r2SCAN+rVV10//rev-vdW-DF2 predicts that breakdown of RhCl(CO)2* into RhCl(CO)* and CO* on an Rh(211) surface carrying a preadsorbed Si layer of 3.7 atoms per nm² (1.07 nm² surface supercell) (remark: the same calculation in rev-vdW-DF2 missed its lab check on clean surfaces' barriers; the slab's lower magnetic state isn't used) has an energy of the transition state relative to the gas-phase reactant of -5.05 eV.